amorphous oxide of In and Ga in the atomic ratio 3:1, O atom (bonded to 2 In and 1 Ga; to 3 In and 1 Ga without the defect; 2.47 Å from the defect) at an O vacancy (charge +2; the missing O was bonded to 3 In and 1 Ga; nearest metals In at 2.2 Å, Ga at 2.3 Å, In at 2.3 Å, In at 2.8 Å and Ga at 3.1 Å) | DFT-r2SCAN (remark: such values missed their lab check; a learned potential made the glass) | quadrupole coupling C_Q of ¹⁷O 5.36 MHz | field-gradient asymmetry η 0.57
amorphous In-Ga-Zn oxide (In:Ga:Zn = 5:1:6), O atom (bonded to 3 In and 2 Zn; 2.49 Å from the defect) at interstitial H (charge +1; as a hydroxyl; nearest metals Zn at 2.2 Å, Zn at 2.5 Å, In at 2.6 Å, In at 2.7 Å and Ga at 2.9 Å) | DFT-r2SCAN (remark: such values missed their lab check; a learned potential made the glass) | quadrupole coupling C_Q of ¹⁷O -1.59 MHz | field-gradient asymmetry η 0.64
low-density non-crystalline InGaZnO₄ (mass density 5.24 g/cm³), O atom (bonded to 2 In and 1 Ga; 2.93 Å from the defect) at interstitial H (charge +1; as a hydroxyl; nearest metals Zn at 2.5 Å, Zn at 2.5 Å, In at 2.8 Å, In at 2.8 Å and Ga at 2.9 Å) | DFT-r2SCAN (remark: such values missed their lab check; a learned potential made the glass; includes a lasting rearrangement of the glass; the sign means little, as η is near 1) | quadrupole coupling C_Q of ¹⁷O 4.51 MHz | field-gradient asymmetry η 0.90
amorphous oxide of In and Ga in the atomic ratio 1:5, O atom (bonded to 1 In and 2 Ga at 1.85 to 2.16 Å), melt-quench model no. 2, without defects | DFT-r2SCAN (remark: such values missed their lab check; a learned potential made the glass) | quadrupole coupling C_Q of ¹⁷O 5.65 MHz | field-gradient asymmetry η 0.52
a-InGaZnO (In:Ga:Zn = 2:2:1), O atom (bonded to 1 In, 2 Ga and 1 Zn; 2.87 Å from the defect) at interstitial H (charge -1; as a hydroxyl; nearest metals Zn at 2.3 Å, Zn at 2.4 Å, Ga at 2.7 Å, Zn at 2.7 Å and Ga at 2.7 Å) | HSE06 on r2SCAN geometries (remark: such values missed their lab check; a learned potential made the glass; the structure isn't a minimum in HSE06; metals trap two of the electrons, and in HSE06 such forms are almost never as stable as charge +1) | quadrupole coupling C_Q of ¹⁷O 4.54 MHz
amorphous In-Ga-Zn oxide (In:Ga:Zn = 1:1:4), O atom (bonded to 1 In, 1 Ga and 2 Zn at 1.84 to 2.24 Å), defect-free, quenched sample 1 | r2SCAN with semicore states (remark: such values missed their lab check; a learned potential made the glass) | quadrupole coupling C_Q of ¹⁷O -1.85 MHz
a-InGaZnO (In:Ga:Zn = 4:2:3), O atom (bonded to 1 In, 1 Ga and 2 Zn; 3.99 Å from the defect) at an O vacancy holding one H (charge -1; as H on metal; the missing O was bonded to 3 In and 1 Zn; nearest metals In at 2.2 Å, In at 2.2 Å, Zn at 2.3 Å, In at 2.3 Å and Ga at 3.2 Å) | HSE06 on r2SCAN geometries (remark: such values missed their lab check; a learned potential made the glass; it may ionize in a larger cell; metals trap two of the electrons, and in HSE06 such forms are almost never as stable as charge +1) | quadrupole coupling C_Q of ¹⁷O 3.68 MHz
amorphous oxide of Ga and Zn in the atomic ratio 1:1, O atom (of a hydroxyl; neighbours Ga at 1.86 Å (which has 4 O), Zn at 2.14 Å (5 O); H at 0.979 Å; 0.98 Å from the defect) at interstitial H (charge -1; as a hydroxyl; nearest metals Ga at 2.3 Å, Zn at 2.5 Å, Zn at 2.8 Å, Zn at 2.9 Å and Zn at 3.0 Å) | LAK on r2SCAN geometries (remark: such values missed their lab check; a learned potential made the glass; metals trap two of the electrons, and in HSE06 such forms are almost never as stable as charge +1; includes a lasting rearrangement of the glass) | quadrupole coupling C_Q of ¹⁷O 6.68 MHz | field-gradient asymmetry η 0.76